Q: What does DFT-r2SCAN give for ordered Cd0.25Hg0.25Zn0.5S0.5Se0.5 (space group P3m1, no. 156) ((1+1) SL)?
A: The density is 5.708 g/cm³, the mean distance to the nearest neighbour is 2.419 Å, the lattice constant a is 4.080 Å, the lattice constant c is 13.44 Å, the mean distance from Hg to its 4 nearest neighbours is 2.576 Å and the mean distance from Cd to its 4 nearest neighbours is 2.561 Å.

Task: estimate the DFT-r2SCAN result for Ag3Au3In2 (space group P-6m2, no. 187).
Answer: density 12.90 g/cm³, mean distance to the nearest neighbour 2.933 Å, lattice constant a 5.983 Å, lattice constant c 4.751 Å and mean distance from In to its 12 nearest neighbours 2.968 Å

Q: What does DFT-PBEsol give for ordered Sr0.5Ca0.5 (space group Pmmm, no. 47) ((3+3) SL)?
A: The density is 2.310 g/cm³, the mean distance to the nearest neighbour is 3.922 Å, the lattice constant a is 4.119 Å, the lattice constant b is 5.390 Å, the lattice constant c is 12.40 Å and the mean distance from Ca to its 12 nearest neighbours is 3.971 Å.

Task: estimate the DFT-PBEsol result for Y2MnNiCo2 (space group Pmma, no. 51) ((1+1) SL).
Answer: density 7.618 g/cm³, mean distance to the nearest neighbour 2.616 Å, lattice constant a 5.042 Å, lattice constant b 5.089 Å, lattice constant c 6.954 Å and mean distance from Mn to its 6 nearest neighbours 2.487 Å

Task: estimate the DFT-PBEsol result for HfZrGeSiS2 (space group Pmm2) (1 + 1 superlattice).
Answer: density 7.205 g/cm³, mean distance to the nearest neighbour 2.605 Å, lattice constant a 3.551 Å, lattice constant b 3.552 Å, lattice constant c 7.941 Å and mean distance from Zr to its 9 nearest neighbours 2.738 Å

Q: What does DFT-PBE give for ZnSiO3 (space group C2/m, no. 12)?
A: The density is 4.785 g/cm³, the mean distance to the nearest neighbour is 1.775 Å, the lattice constant a is 12.30 Å, the lattice constant b is 2.853 Å, the lattice constant c is 5.816 Å and the β of the conventional cell is 105.7 °.
In experiments on ZnSiO3 (amorphous), the density is 3.86 g/cm³ (glass).

Task: estimate the DFT-PBEsol result for LiMg (space group P-6m2, no. 187) ((1+1) SL).
Answer: density 1.237 g/cm³, lattice constant a 3.102 Å, lattice constant c 5.032 Å and mean distance from Mg to its 12 nearest neighbours 3.095 Å

Task: estimate the PBE+D3(BJ) result for 1T-HfS2 (space group P-3m1, no. 164).
Answer: density 6.229 g/cm³, mean distance to the nearest neighbour 2.541 Å, lattice constant a 3.605 Å, lattice constant c 5.746 Å and mean distance from S to its 3 nearest neighbours 2.541 Å
Measurements on HfS2 (P-3m1) find a density of 6.03 g/cm³ and a = 3.632 Å (CdI2 type).

Q: What does PBE+D3(BJ) give for ordered W0.5Mo0.5SeS (space group P3m1, no. 156) ((4+4) SL)?
A: The density is 7.492 g/cm³, the mean distance to the nearest neighbour is 2.468 Å, the lattice constant a is 3.212 Å, the lattice constant c is 24.89 Å, the mean distance from S to its 3 nearest neighbours is 2.417 Å and the mean distance from Se to its 3 nearest neighbours is 2.518 Å.

Q: What does DFT (LDA) give for NaLiZn3Te4 (space group P-43m, no. 215) ((1+1) SL)?
A: The density is 5.040 g/cm³, the mean distance to the nearest neighbour is 2.645 Å, the lattice constant a is 6.237 Å, the mean distance from Na to its 4 nearest neighbours is 2.802 Å and the mean distance from Li to its 4 nearest neighbours is 2.599 Å.

Q: What does DFT-PBE give for ordered Zr0.5Ti0.5N (space group P-6m2, no. 187) ((3+3) SL)?
A: The density is 6.361 g/cm³, the mean distance to the nearest neighbour is 2.212 Å, the lattice constant a is 3.076 Å, the lattice constant c is 15.97 Å, the mean distance from Zr to its 6 nearest neighbours is 2.260 Å and the mean distance from Ti to its 6 nearest neighbours is 2.180 Å.

Q: What does DFT-PBE give for CeYCu2Zn2P4 (space group Pc) (2 + 2 superlattice)?
A: The density is 5.541 g/cm³, the mean distance to the nearest neighbour is 2.483 Å, the lattice constant a is 6.615 Å, the lattice constant b is 7.992 Å, the lattice constant c is 6.925 Å and the β of the conventional cell is 90.06 °.

Q: What does DFT-PBE give for YCuZnP2 (space group P3m1, no. 156)?
A: The density is 5.179 g/cm³, the mean distance to the nearest neighbour is 2.483 Å, the lattice constant a is 3.978 Å, the lattice constant c is 6.547 Å and the mean distance from Y to its 12 nearest neighbours is 3.082 Å.

Q: What does PBE+D3(BJ) give for W2ReMoSe8 (space group P-6m2) (2 + 2 superlattice)?
A: The density is 9.036 g/cm³, the mean distance to the nearest neighbour is 2.529 Å, the lattice constant a is 3.273 Å, the lattice constant c is 50.79 Å, the mean distance from Mo to its 6 nearest neighbours is 2.525 Å and the mean distance from Re to its 6 nearest neighbours is 2.522 Å.

Q: What does rev-vdW-DF2 give for SnPtSe2S2 (space group P21/m) (2 + 2 superlattice)?
A: The density is 6.596 g/cm³, the mean distance to the nearest neighbour is 2.489 Å, the lattice constant a is 6.429 Å, the lattice constant b is 3.722 Å, the lattice constant c is 11.28 Å and the β of the conventional cell is 91.35 °.

Q: What does DFT-PBE give for CdAg (space group P-3m1, no. 164) ((2+2) SL)?
A: The density is 9.246 g/cm³, the mean distance to the nearest neighbour is 2.944 Å, the lattice constant a is 3.057 Å, the lattice constant c is 9.779 Å, the mean distance from Cd to its 12 nearest neighbours is 3.073 Å and the mean distance from Ag to its 12 nearest neighbours is 3.000 Å.

Q: What does PBE+D3(BJ) give for SbAsS2I2 (space group Pmc2_1, no. 26) ((4+4) SL)?
A: The density is 5.139 g/cm³, the mean distance to the nearest neighbour is 2.610 Å, the lattice constant a is 3.941 Å, the lattice constant b is 20.10 Å, the lattice constant c is 8.398 Å and the mean distance from Sb to its 3 nearest neighbours is 2.617 Å.

Q: What does DFT-PBE give for PdIr (space group P-3m1) (2 + 2 superlattice)?
A: The density is 16.62 g/cm³, the mean distance to the nearest neighbour is 2.714 Å, the lattice constant a is 2.757 Å, the lattice constant c is 9.066 Å, the mean distance from Ir to its 12 nearest neighbours is 2.743 Å and the mean distance from Pd to its 12 nearest neighbours is 2.784 Å.

Q: What does DFT-PBEsol give for Li2CuHgSb2 (space group P3m1, no. 156) ((2+2) SL)?
A: The density is 7.093 g/cm³, the mean distance to the nearest neighbour is 2.717 Å, the lattice constant a is 4.403 Å, the lattice constant c is 14.55 Å, the mean distance from Hg to its 7 nearest neighbours is 2.824 Å and the mean distance from Cu to its 7 nearest neighbours is 2.672 Å.

Task: estimate the DFT-PBEsol result for RuSi2 (space group Fm-3m, no. 225).
Answer: density 5.849 g/cm³, mean distance to the nearest neighbour 2.438 Å, lattice constant a 5.631 Å and mean distance from Ru to its 8 nearest neighbours 2.438 Å

Task: estimate the DFT-PBEsol result for MnCoPt3Ni3 (space group Pmmm, no. 47) ((2+2) SL).
Answer: density 14.50 g/cm³, mean distance to the nearest neighbour 2.557 Å, lattice constant a 3.632 Å, lattice constant b 3.712 Å, lattice constant c 14.87 Å and mean distance from Mn to its 12 nearest neighbours 2.619 Å

Q: What does DFT-PBEsol give for LiCuSb (space group P63mc)?
A: The density is 6.107 g/cm³, the mean distance to the nearest neighbour is 2.634 Å, the lattice constant a is 4.355 Å, the lattice constant c is 6.365 Å and the mean distance from Cu to its 7 nearest neighbours is 2.663 Å.

Q: What does DFT-r2SCAN give for ordered TiTa0.5Nb0.5CuRu (space group Pmmm, no. 47) ((1+1) SL)?
A: The density is 9.696 g/cm³, the mean distance to the nearest neighbour is 2.673 Å, the lattice constant a is 4.399 Å, the lattice constant b is 4.410 Å, the lattice constant c is 6.169 Å and the mean distance from Ru to its 8 nearest neighbours is 2.689 Å.

Q: What does DFT-PBEsol give for Ba2TaSnO6 (space group P4/mmm, no. 123) ((2+2) SL)?
A: The density is 8.002 g/cm³, the mean distance to the nearest neighbour is 2.208 Å, the lattice constant a is 4.104 Å, the lattice constant c is 16.52 Å, the mean distance from Sn to its 6 nearest neighbours is 2.074 Å and the mean distance from Ta to its 6 nearest neighbours is 2.039 Å.

Task: estimate the PBE+D3(BJ) result for ordered Mo0.5W0.5S1.5Se0.5 (space group P3m1, no. 156) ((2+2) SL).
Answer: density 7.028 g/cm³, mean distance to the nearest neighbour 2.426 Å, lattice constant a 3.182 Å, lattice constant c 24.52 Å, mean distance from W to its 6 nearest neighbours 2.440 Å and mean distance from Mo to its 6 nearest neighbours 2.432 Å

Q: What does DFT-r2SCAN give for AlAg (space group Pmma, no. 51) ((1+1) SL)?
A: The density is 6.833 g/cm³, the mean distance to the nearest neighbour is 2.821 Å, the lattice constant a is 9.442 Å, the lattice constant b is 2.836 Å, the lattice constant c is 4.895 Å and the mean distance from Ag to its 12 nearest neighbours is 2.852 Å.

Task: estimate the DFT-PBEsol result for ordered NbAs0.5P0.5 (space group Pmm2, no. 25) ((1+1) SL).
Answer: density 7.411 g/cm³, mean distance to the nearest neighbour 2.548 Å, lattice constant a 3.373 Å, lattice constant b 3.377 Å, lattice constant c 11.47 Å and mean distance from P to its 6 nearest neighbours 2.539 Å

Q: What does DFT-PBE give for ZrNbCN (space group Pmmm, no. 47) ((3+3) SL)?
A: The density is 7.410 g/cm³, the mean distance to the nearest neighbour is 2.254 Å, the lattice constant a is 3.220 Å, the lattice constant b is 4.541 Å, the lattice constant c is 9.663 Å and the mean distance from N to its 6 nearest neighbours is 2.282 Å.

Task: estimate the DFT-PBE result for Hf2Zr2NbVN6 (space group P3m1) (1 + 1 superlattice) (remark: not the ground state).
Answer: density 9.446 g/cm³, mean distance to the nearest neighbour 2.216 Å, lattice constant a 3.185 Å, lattice constant c 15.36 Å, mean distance from V to its 6 nearest neighbours 2.163 Å and mean distance from Nb to its 6 nearest neighbours 2.243 Å

Task: estimate the DFT-PBEsol result for InGaAlAs3 (space group Pc) (2 + 2 superlattice).
Answer: density 4.917 g/cm³, mean distance to the nearest neighbour 2.482 Å, lattice constant a 10.05 Å, lattice constant b 8.240 Å, lattice constant c 7.114 Å and β of the conventional cell 90.06 °

Task: estimate the DFT-PBE result for cubic perovskite AgTaO3.
Answer: density 8.785 g/cm³, mean distance to the nearest neighbour 2.162 Å, lattice constant a 3.993 Å and mean distance from Ag to its 12 nearest neighbours 2.824 Å
In experiments on AgTaO3 (perovskite type), the density is 9.244 g/cm³ (X-ray cell volume).

Q: What does PBE+D3(BJ) give for TiSnS2Te2 (space group P3m1, no. 156)?
A: The density is 5.551 g/cm³, the mean distance to the nearest neighbour is 2.627 Å, the lattice constant a is 3.677 Å, the lattice constant c is 12.41 Å and the mean distance from Te to its 3 nearest neighbours is 2.863 Å.